Fe2TiHf [Fm-3m] by r2SCAN -> calculated density 10.03 g/cm3, signed distance to the hull of all other phases (positive above) 72 meV/atom, E_coh per atom 5.23 eV per atom, density of states at the Fermi level 0.16 per eV per atom